Simulation summary

crystal & symmetry & system & functional & remark & result \\
\hline
N vacancy near the interface, SiO$_{2}$ on Si$_{3}$N$_{4}$ & - & 3.1 Å deep in the a-Si$_{3}$N$_{4}$ layer measured from interface 1, bonded to 3 Si & TASK & one site in one model; shallow levels aren't counted & stable charge state q at E$_{F}$ = E$_{V}$ (amorphous Si$_{3}$N$_{4}$) 1 e; equilibrium charge state at E$_{F}$ = E$_{C}$ in a-Si$_{3}$N$_{4}$ -4 e \\
a-HfO$_{2}$ on a-Al$_{2}$O$_{3}$ & - & O atom (bonded to 3 Hf at 2.03 to 2.19 Å; 4.9 Å from the defect's centre; 4.1 Å into the amorphous HfO2 from the interface) at an O vacancy (charge 0; 0.3 Å into the amorphous Al2O3 from the interface) in a stack & PBEsol ΔSCF on HSE06 geometries & atoms' shifts narrowly missed their lab check; one small model of the interface & ΔE$_{B}$(O 1s) referenced to the average line position inside the a-HfO$_{2}$ layer without the defect -0.39 eV; initial-state term of the O 1s XPS chemical shift, measured from the mean peak position within the amorphous HfO$_{2}$ layer of the model without the defect -0.36 eV; O 1s binding energy shift arising from final-state effects, relative to the average line inside the amorphous HfO$_{2}$ in the absence of the defect -0.03 eV \\
β-Si$_{3}$N$_{4}$ & - & Sb replacing N, N sublattice position coordinated by 3 Si atoms, mean separation 1.74 Å, total spin magnetization 1 μB (charge state +1), 0 μB (charge state 0) & DFT (r2SCAN) & it has rearranged away from the named sites; one charge is never the lowest (negative U) & generalized coordinate change ΔQ, charge states +1/0 2.45 amu^½ Å; largest shift in atomic position between the relaxed +1 and 0 charge states 0.35 Å \\
Ru(0001) surface with a 1/4 ML p(2×2) oxygen adlayer in hcp hollow sites & - & C atom (bonded to 2 H and 2 C) of intact adsorbed (2,4-dimethylpentadienyl)(ethylcyclopentadienyl)ruthenium, 0.99 nm⁻² coverage & RPBE ΔSCF on r2SCAN+rVV10 geometries & not checked against measurements; the hole is probably overscreened in this small cell & core-level C 1s binding-energy shift (relative to C bonded to 2 H and 2 C in gaseous Ru(EtCp)(dmpd), after adding the adsorbate-free surface's work function) -0.08 eV \\
gas-phase dissociative electron attachment e⁻ + Ir(OMe) → Ir + OCH3⁻ & - & - & ωB97M-V//ωB97X-D3(BJ) & not checked against measurements & reaction threshold energy from thermochemistry at 0 K 1.33 eV \\
Al in place of one Ni atom 3.4 Å below the ferromagnetic Ni(100) surface & - & - & r2SCAN+rVV10 on rescaled rev-vdW-DF2 geometries & the same calculation in rev-vdW-DF2 missed its lab check on pure metals & Al_Ni defect formation energy (μ_Al from solid Al, μ_Ni from ferromagnetic bulk Ni) -1.43 eV; energy of segregation from the corresponding site 5.2 Å deep to this site (negative if favorable) 0.05 eV \\
reaction MoCp(CO)(NO)* → MoCp(CO)* + NO* on Mo(111) & - & - & harmonic transition-state theory on rev-vdW-DF2 & this method missed its lab check on barriers; the saddle has no imaginary mode on a rigid slab & decadic logarithm of the forward rate coefficient in s⁻¹ at 200 °C 10.9; decadic logarithm of the forward rate coefficient in s⁻¹ at 300 °C 11.1; decadic logarithm of the forward rate coefficient in s⁻¹ at 400 °C 11.3; log10 of the backward rate constant in site⁻¹ s⁻¹ at 300 °C and unit coverages 10.2 \\
bare Co(0001) & - & F atom (in F5Mo; bonded to Mo) of reacted MoF6 (split into F5Mo (on Co) and F (on Co)), coverage 1.19 per nm² & r2SCAN ΔSCF on r2SCAN+rVV10 geometries & its lab check passed, but had no case like this; other products may be lower & F 1s core-level binding energy relative to E$_{F}$ (calibrated against one experimental peak) 683.41 eV \\
the hcp Ru(0001) / 7 atomic planes of Ta-terminated WC-type TaN(0001) / hcp Ru(0001) junction & - & listed from the bottom up, matched at 16:13:16 surface cells, strained by up to 1.4%, each crystal's close-packed rows turned from the last one's by 14° then 14° & DFT (r2SCAN) & an idealized interface & interplanar separation across the TaN/upper Ru interface 2.30 Å; nearest-neighbor N-Ru distance (shortest) across the upper TaN/Ru interface 3.75 Å; nearest-neighbor Ta-Ru distance (shortest) across the upper TaN/Ru interface 2.50 Å \\
W & Im-3m & interstitial S at the 1/2⟨111⟩ edge dislocation, Burgers vector 1/2⟨111⟩, line along ⟨112⟩, glide plane (110), one defect per 7.7 Å of line & r2SCAN on PBEsol geometries & this method missed its lab check & binding energy to the dislocation (positive = attractive) 6.39 eV \\
Ti segregated at the Σ5 (310)[001] symmetric tilt grain boundary in fcc Al & - & replacing Al at the most open boundary site, coverage of one solute atom per 1.01 nm² & DFT (r2SCAN) & this method missed its lab check; may depend on the cell's size & solute segregation energy, referenced to a substitutional site in bulk Al (negative values favour segregation) 0.20 eV \\
bilayer of WSSe (S-W-Se from the bottom) sliding from AbA BaB to AbA CbC stacking & - & atomic planes listed from the bottom, A/B/C for anions and a/b/c for cations & optB86b-vdW & not checked against measurements; sensitive to the choice of valence shells & interlayer binding energy for AbA BaB stacking 25.27 meV/Å²; sliding barrier E$_{b}$ from the AbA BaB state 25.16 meV per unit cell; sliding energy barrier per unit area from AbA BaB stacking 2.783 meV/Å²; sliding barrier ΔE from the AbA CbC state 3.99 meV per unit cell; ideal interlayer shear strength for sliding from AbA BaB stacking 595 MPa \\
amorphous Al$_{2}$O$_{3}$ with 7.2 OH/nm² & - & reaction C2H2N3* + H2 → triazole + H* at a full inhibitor layer of 1,2,4-triazole (bound by triazole + OH* → C2H2N3* + H2O; 2.7 per nm²), slab cell with a surface area of 1.11 nm² & r2SCAN+rVV10 & one patch of a glass that a learned potential made; the slab has a lower form & zero-point energy correction to the transition-state energy relative to the separated reactants 0.11 eV \\
an isolated pair of neutral Sr and Ru atoms & - & lowest electronic state found, head-on collision, by centre-of-mass energy & scalar-relativistic CCSD(T) & not checked against measurements & distance of closest approach r$_{0}$ at E = 1 eV 1.882 Å; distance of closest approach r$_{0}$ at E = 3 eV 1.752 Å; distance of closest approach r$_{0}$ at E = 10 eV 1.575 Å; distance of closest approach r$_{0}$ at E = 30 eV 1.375 Å; distance of closest approach r$_{0}$ at E = 100 eV 1.129 Å; distance of closest approach r$_{0}$ at E = 300 eV 0.906 Å \\
otherwise H-passivated Si(001)-2×1 surface & - & reaction Si3H8(g) → Si2H5* + SiH3* (dissociative adsorption) at neighbouring atoms of two dimers in one row (bare Ge and bare Ge), lateral cell area of 2.36 nm² & rev-vdW-DF2//r2SCAN+rVV10 & r2SCAN+rVV10 missed its lab check on barriers & E$_{a}$ from the adsorbed state 0.31 eV; ΔE$_{TS}$ with reactants at infinite separation as reference -0.38 eV; E$_{a}$,rev 1.89 eV; overall energy barrier (largest rise from any state to a later one) 0.31 eV \\
RhCl(CO)$_{2}$_ads + AlH$_{3}$_ads → AlH$_{3}$Cl_ads + Rh(CO)$_{2}$_ads over Rh(111) & - & - & rev-vdW-DF2 & - & r(Rh···Cl) of the scissile bond in the transition structure 2.73 Å; forming Cl-Al bond distance at the TS 3.10 Å; transition-state imaginary-mode wavenumber with immobile slab atoms, sign dropped 79 cm^-1; q$_{Bader}$(ads) at the TS 0.02 e; zero-point energy correction to the forward activation energy -0.03 eV \\
Ga$_{8}$CoY$_{2}$ & P4/mmm, No. 123 & geometry optimized at the r²SCAN level & LAK + Boltzmann transport with a constant mean free path & not checked against measurements & transverse orbital magnetoresistance Δρ/ρ at Bλ = 100 T nm (averaged over three axes) 2.6 %; transverse orbital magnetoresistance Δρ/ρ at Bλ = 1000 T nm (averaged over three axes) 57 %; orbital Δρ/ρ (B ∥ I, three-axis average, Bℓ = 100 T nm) 1.2 %; orbital Δρ/ρ (B ∥ I, three-axis average, Bℓ = 1000 T nm) 13 % \\
gaseous WO2(N(CH3)2)Cl & - & - & ωB97X-D3(BJ) & - & μ 5.06 D \\
amorphous In-Ga-Zn oxide (In:Ga:Zn = 3:1:2) & - & In atom (bonded to 5 O and 1 H; to 5 O without the defect; 2.06 Å from the defect) at interstitial H (charge -1; as H on metal; nearest metals In at 1.8 Å, In at 2.1 Å, Zn at 2.6 Å, Ga at 3.1 Å and In at 3.2 Å) & LAK on r2SCAN geometries & such values missed their lab check, which had only other elements; a learned potential made the glass; usually not the lowest form at this charge & indium-115 quadrupolar coupling C_Q 209 MHz \\
8-cation-layer unsupported (100) slab of anatase TiO$_{2}$ (space group I41/amd) & - & (2×1) surface cell of 72 Å², 4 HF adsorbed per side & r2SCAN+rVV10 & not checked against measurements; sensitive to the arrangement of H; the k-mesh can miss a band edge & χ (bulk CBM, two-surface average) 5.49 eV \\
amorphous HfO2 with 6.7 OH per nm² & - & reaction O-H* + HfCp2Me2 → O-Hf(C5H5)Me2* + CpH (HfCp2Me2 = bis(cyclopentadienyl)dimethylhafnium) at a full inhibitor layer of trimethoxy(propyl)silane (bound by Si(nPr)(OMe)3 + H* → SiC5H13O2* + CH4O; 2.5 per nm²), less one molecule per cell,, 1.19 nm² cell, gas at 10 Pa & transition-state theory on r2SCAN+rVV10 & not checked against measurements; from a constrained structure, not a true saddle; one patch of a glass that a learned potential made; with estimated vibrations & log10 of the net rate per site in s⁻¹ at 150 °C, ignoring competing reactions -25.5; log10 of the net rate per site in s⁻¹ at 250 °C, ignoring competing reactions -21.1; log10 of the net rate per site in s⁻¹ at 350 °C, ignoring competing reactions -18.2 \\
rutile TiO$_{2}$ codoped with 1 La_Ti and 1 Cl_O per 8 f.u. & - & minimum-energy arrangement among those tried, cell and ions relaxed to zero stress, Imm2, a ≤ b along the undistorted rutile axes & r2SCAN+rVV10 & not checked against measurements; undoped rutile TiO2 comes out much too soft; includes local shifts around the defects & mean Ti polar displacement along the a axis 0.101 Å; average b-axis polar displacement of titanium atoms 0.101 Å; average c-axis polar displacement of titanium atoms 0.000 Å \\
O vacancy near the amorphous HfO$_{2}$/amorphous SiO$_{2}$ interface (model 2) & - & 1.2 Å into the amorphous SiO2 from interface 1, total charge 0, reaction: Si-Si + a free H atom → Si• + H-Si, or a bridge of H & r2SCAN + transition-state theory with a kT/h prefactor & one path at one site in one model; not checked against measurements & log10(k$_{rev}$/s⁻¹) with zero-point energy correction at 125 °C 6.2; log10(k$_{rev}$/s⁻¹) with zero-point energy correction at 400 °C 9.2 \\
Cu$_{2}$O(100) with 5.6 bridging OH/nm² (model of native copper oxide) & - & reaction Hf(OtBu)4 → Hf(OtBu)3* + OtBu* (with further changes of bonds; Hf(OtBu)4 = tetrakis(tert-butoxo)hafnium), slab cell with a surface area of 1.43 nm² & r2SCAN+rVV10 & this method missed its lab check on barriers; crowded by its periodic images & ΔE‡ relative to the separated reactants -0.79 eV \\